With r²SCAN+rVV10, we obtain for a (001)-oriented SrRuO3/P4mm-BaTiO3/SrRuO3 heterostructure with SrO-terminated electrodes under short-circuit boundary conditions (17 cation planes thick, ending in TiO2, cubic perovskite SrRuO3 strained to fit the film, abrupt single-domain model, with Hf in place of all the outermost cations at its top interface, at the top electrode) (remark: this method missed its lab check; includes any change in the interface's bonding) a change in electron Schottky barrier height on polarization reversal (P away from minus toward the electrode) of 0.59 eV, an n-type SBH difference between polarization states (away from minus toward the electrode, scaled to large film thickness) of 0.89 eV and an effective screening length of the electrodes of 0.115 Å. Calculations on the sixth intermediate in the aqueous cleavage of the Si-N bond of Si(NH2)3-NH2 (a cluster model of silicon nitride) by water (helped by H2PO4⁻) (3 further explicit waters, etchant at 1 mol/L, associative path; at this point: adduct) with B3LYP-D4/C-PCM yield a distance between the central Si and the leaving N of 1.964 Å. With r²SCAN+rVV10//rev-vdW-DF2, we obtain for the reaction SiH* → H* + Si* on Si/Ti-terminated C54-TiSi2(131) (axes a < b < c) (remark: not checked against measurements) a reaction energy relative to isolated adsorbed species, without coadsorbate interactions of -0.04 eV. With rev-vdW-DF2//r²SCAN+rVV10, we obtain for the reaction O-H* + SiMe2(NMe2)2 → O-SiMe2(NMe2)* + HNMe2 (first ligand exchange) on α-cristobalite SiO2(101) with 4.9 single silanols per nm² (1.63 nm² cell) (remark: not checked against measurements) an adsorption energy before reaction (negative if bound) of -0.91 eV, an energy of the separated products relative to the separated reactants of -0.90 eV and an energy of reaction from isolated reactants to isolated products, at the best site identified of -1.26 eV. Calculations on monoclinic Rh3 Te4 (C2/m) (r2SCAN-optimized geometry with lattice parameters b < c < a) with LAK + Boltzmann transport with a constant mean free path (remark: not checked against measurements) yield a transverse orbital magnetoresistance Δρ/ρ at Bλ = 100 T nm (averaged over three axes) of 1.5 %, a transverse orbital magnetoresistance Δρ/ρ at Bλ = 1000 T nm (averaged over three axes) of 41 %, a three-axis-averaged longitudinal orbital magnetoresistance at Bλ = 100 T·nm of 1.0 % and a three-axis-averaged longitudinal orbital magnetoresistance at Bλ = 1000 T·nm of 28 %. With r²SCAN+rVV10, we obtain for the reaction HfCl4 → HfCl3* + Cl* at a full inhibitor layer of bis(dimethylamino)dimethylsilane (bound by SiMe2(NMe2)2 → SiC6H17N2* + ½ H2; 2.0 per nm²) on bare Mo(110) (1.54 nm² cell) (remark: not checked against measurements; the inhibitors move aside, over an unknown barrier) an E(adsorbed products) − E(separated reactants) of -2.06 eV. Calculations on N_O in amorphous In-Ga-Zn-O (In:Ga:Zn = 1:2:1) (original site bonds O–Ga 1.85 Å, O–Zn 1.94 Å, O–In 2.27 Å, EF = E_CBM, chemical potentials from ½N2 and ½O2) with HISS (remark: a learned potential made the glass; not checked against measurements, and a related check on crystals missed; a single hole may be bound too weakly; one site in one model) yield a defect formation energy E^f[X^q] for q = 0 of 4.44 eV. With HSE06 + one-dimensional multiphonon theory, we obtain for interstitial Si in zinc-blende SiGe (F-43m) (an ordered alloy, net spin 1 μB at charge +1 and 0 μB at charge 0) (remark: one charge is never the lowest (negative U); one vibration describes it poorly; from an extrapolated curve; other routes probably dominate; such values missed their lab check badly, and real capture can be far faster) an electron-capture cross section of the +1 charge state at room temperature, direct multiphonon process of 5.8e-20 cm², an electron-capture cross section of the +1 charge state at 150 K, direct multiphonon process of 2.2e-23 cm², an electron-capture cross section of the +1 charge state at 450 K, direct multiphonon process of 2.7e-18 cm², a direct multiphonon rate coefficient for electron capture at room temperature into the defect with initial charge q = +1 of 1.2e-12 cm³/s and an Ea of the electron capture cross section around 300 K, defect initially in charge state +1 of 0.27 eV. With r²SCAN-D4//ωB97X-D3(BJ), we obtain for the gas-phase dissociative electron attachment e⁻ + iPr → CMe2 + H⁻ (parent molecule: isopropyl radical) (remark: not checked against measurements; a ground state's spin is unsure) a thermodynamic threshold energy at 0 K of 3.93 eV. Calculations on InMe3 adsorbed on bare Co(0001) (coverage 1.19 per nm², reacted: split into InCH3 (on Co) and 2 × CH3 (on Co), 2 In-C bonds opened) with r²SCAN+rVV10 yield a Σq_Bader over the original adsorbate atoms of -0.57 e, a work function shift upon adsorption of -1.22 eV and a magnitude of the net Hirshfeld spin moment on the adsorbate of 0.09 μ_B. With HSE06 on r²SCAN+rVV10 geometries, we obtain for Nb-doped polar orthorhombic (Pca2_1) Hf0.5Zr0.5O2 with Nb on 12.5% of the cation sites and compensating vacancies on 3.12% of the cation sites (zero stress, single Zr14Hf13Nb4O64 SQS, homogeneous polarization switching via the tetragonal phase) (remark: not checked against measurements; the tetragonal structure is no minimum here, so the path may pass by others) a ΔEsw (switching barrier) of 48.6 meV per formula unit. Calculations on Ir (Fm-3m) (under a constant hydrostatic tension of 2 GPa) with RPBE yield a lattice constant a of 3.893 Å. With r2SCAN, we obtain for Bi incorporated on the Si sublattice in β-Si3N4 (charge -1, atom: N with 2 Si at 1.62 Å, 1.8 Å from the defect) a N Bader charge q (ground state) of -2.20 e and a Δq_Bader(N) relative to the pristine bulk of 0.11 e. Calculations on an adlayer of CH3C on Si-terminated Mo3Si(110) (1.35 nm² cell) with RPBE//rev-vdW-DF2 (remark: not checked against measurements) yield an adlayer formation energy per adsorbate at 9.6/nm², with gaseous CH4 and H2 as reference states of 3.19 eV, an adlayer formation energy per adsorbate at 10.3/nm², with gaseous CH4 and H2 as reference states of 3.37 eV and an adlayer formation energy per adsorbate at 11.8/nm², with gaseous CH4 and H2 as reference states of 3.72 eV. With HSE06 ΔSCF on r²SCAN+rVV10 geometries, we obtain for a surface Hf atom (bonded to 6 O, and to O of the adsorbate; 1.6 Å below the adsorbate-free surface's top heavy atom; one of 2 alike) beside intact adsorbed Si(OEt)4 on hydroxylated (-111) surface of monoclinic HfO2 with 2.3 terminal and 2.3 bridging OH groups per nm² (surface coverage 0.76 nm⁻²) (remark: its lab check passed, but had no case like this; its calibration, in a metal, may not carry over; less sure for a transition metal in a compound) a BE(Hf 4f7/2) relative to E_vac of the surface prior to adsorption (single-line experimental calibration) of 21.32 eV. Calculations on a freestanding 0.22-nm-thick (110)-oriented thin film of cubic W (Im-3m) (1-atom-thick layer) with PBEsol on rescaled r²SCAN geometries (remark: this method missed its lab check on elements' work functions) yield a work function of 5.40 eV. Calculations on the reaction SiH2Cl* → SiH2* + Cl* (decomposition of an adsorbed fragment; the group's Cl moves to a surface Si atom that is three or more bonds from its site, and its Si atom bonds to a surface Si atom that is two bonds from its site) at the two atoms of one dimer (Si-SiH2Cl and Si-Cl) on otherwise clean Si(001)-2×1 under −1.5% in-plane strain (2.29 nm² surface cell) with transition-state theory on r²SCAN+rVV10 (remark: this method missed its lab check on barriers; a state with two lone dangling bonds may have a lower, spin-polarized form) yield a base-10 logarithm of the barrier-crossing rate constant in s⁻¹ at 400 °C of 7.7, a base-10 logarithm of the barrier-crossing rate constant in s⁻¹ at 600 °C of 8.6, a base-10 logarithm of the barrier-crossing rate constant in s⁻¹ at 800 °C of 9.2 and a base-10 logarithm of the barrier-crossing rate constant in s⁻¹ at 1000 °C of 9.6. Calculations on a-InGaZnO4 (cooled at 270 K/ps) with interstitial H (structure 7, 168 atoms per cell) with r2SCAN (remark: a learned potential made the glass; not checked against measurements) yield an E_mean over all O sites − E_min (lowest found), charge state +1 of 0.83 eV and a σE over all O sites, q = +1 of 0.36 eV. With r²SCAN+rVV10, we obtain for the reaction Mg(HCOO)2* → Mg vacancy + Mg(HCOO)2(g) at a top Mg atom (originally bonded to 5 Cl) on MgCl2(10-14) slab (1.56 nm² surface cell) (remark: not checked against measurements) an energy change on desorption of the etch product of 3.28 eV. Calculations on β′-MoO3 (P21/c) with rev-vdW-DF2 (remark: not checked against measurements) yield a heat of formation of -2.0 eV per atom. Experiment gives MoO3 (Pnma) a formation enthalpy of -180 kcal/mol. With LAK on r²SCAN geometries, we obtain for P63mc ZnO containing 1.2×10²¹ cm⁻³ of I_O substitutional defects (2.78% of O sites) (regularly spaced neutral dopants, constrained to the pristine r2SCAN cell, no SO coupling) (remark: not checked against measurements) a height of the Fermi level above the conduction band bottom for rigid-band doping of the pure crystal to the same free-electron density of 1.181 eV and a N(EF) of the undoped host with rigid bands filled to the same electron concentration of 2e+21 per eV per cm³. Calculations on the gas-phase dissociative electron attachment e⁻ + PCl2(SMe) → PCl2 + SMe⁻ with CCSD(T)//ωB97X-D3(BJ) (remark: not checked against measurements) yield a thermodynamic threshold energy at 0 K of 0.85 eV. With r²SCAN + Landauer transport, we obtain for the bcc Mo(110) / Os2Al3-type Ru2Al3(110) junction (listed from the bottom up, matched at 13:3 surface cells, strained by up to 2.3%, each crystal's close-packed rows turned from the last one's by 1°) (remark: this method missed its lab check on sharp joins of pure metals; an idealized interface) an area-normalized resistance of 2.55 fΩ m², an average electron reflection coefficient, incident from the bottom Mo of 77.7 %, a mean backscattering probability for electrons from the upper Ru2Al3 of 51.7 % and a Landauer G/A of 0.2534 ×10¹⁵ S/m². Calculations on the etch step *ReCl4 + *Cl → ReCl5(g) (the Re is an adatom, and takes Cl from the terrace) on Re(0001) bearing 5.7 terrace Cl per nm² (1.05 nm² surface cell) with r²SCAN+rVV10 (remark: not checked against measurements; a structure isn't fully relaxed; the open-shell product is less sure) yield a desorption energy of the gaseous reaction product of 4.33 eV and a ΔE_des of the volatile product from its most stable adsorbed configuration located of 4.63 eV.